r2SCAN gives La6GaSn (space group P4/mmm) a bulk modulus K of 42 GPa.
r2SCAN predicts that SrPd3Ag2 (space group P6/mmm) has a ΔEf of -0.37 eV per atom.
r2SCAN gives LaRh2Ga3 (space group Cmcm) a product of resistivity and electron mean free path along the least favourable axis of 18.0 ×10⁻¹⁶ Ω m².
r2SCAN shifted to the HSE06 gap predicts that Rb2AgYF6 (space group P2_1/c) has a direct-transition absorption onset at α = 1 × 10⁴ cm⁻¹ of 6.27 eV, a calculated absorption onset relative to the band gap of 1.19 eV, a direct-transition absorption onset at α = 10 × 10⁴ cm⁻¹ of 8.06 eV, an absorption coefficient at 589 nm from direct transitions of 0.00 per μm and an ideal solar cell efficiency for a 0.5 μm thick absorber with direct absorption only of 0.0 %.
r2SCAN+U predicts that VP2O7 (space group P-1) has a maximum local spin magnetic moment μ_spin within a sphere of 0.80 Bohr magnetons.
r2SCAN gives La2YMgC (space group P4/mmm) a product of resistivity and electron mean free path along the least favourable axis of 23.2 ×10⁻¹⁶ Ω m².
r2SCAN gives tetragonal LiBO2 a stiffness matrix element C11 of 343 GPa, a stiffness matrix element C12 of 41.7 GPa, a stiffness matrix element C13 of 135 GPa, a stiffness matrix element C33 of 241 GPa, a stiffness matrix element C44 of 174 GPa and a stiffness matrix element C66 of 108 GPa.
r2SCAN+rVV10 shifted to the HSE06 gap predicts that C12H10MnN2O6 (space group C2/c) has a direct-transition absorption onset at α = 1 × 10⁴ cm⁻¹ of 2.88 eV, a calculated absorption onset relative to the band gap of 0.00 eV, a direct-transition absorption onset at α = 10 × 10⁴ cm⁻¹ of 3.03 eV, an absorption coefficient at 589 nm from direct transitions of 0.00 per μm and an ideal solar cell efficiency for a 0.5 μm thick absorber with direct absorption only of 4.4 %.
r2SCAN+rVV10 gives TlNbO3 (space group R-3) an electron density-of-states effective mass of 4.7 m_e, an effective DOS Nc (T = 300 K) of 2.6e+20 per cm³, an energy offset of the second conduction band from the first of 0.19 eV, a hole effective mass mh* of 0.80 m_e, a hole DOS mass mdh of 0.88 m_e and a Nv at room temperature of 2.1e+19 per cm³.
r2SCAN+rVV10 gives CuInF6 (space group C2/m) an energy above the convex hull of 68 meV atom⁻¹, a crystal binding energy relative to isolated atoms of 3.71 eV per atom and a mass density of 4.96 g/cc.
r2SCAN predicts that Na2RhH5 (space group Pnma) has an electron density-of-states effective mass of 4.0 m_e, an effective DOS Nc (T = 300 K) of 2e+20 per cm³, an energy offset of the second conduction band from the first of 0.00 eV, a hole effective mass mh* of 16 m_e, a hole DOS mass mdh of 15 m_e and a Nv at room temperature of 1.5e+21 per cm³.
r2SCAN gives MgScS2 (space group R-3m) an asymmetry parameter η of the S EFG tensor of 0.00, a magnitude of the S quadrupole coupling constant of 0.931 MHz and a highest zero-field quadrupole resonance frequency of the S nuclei of 0.465 MHz.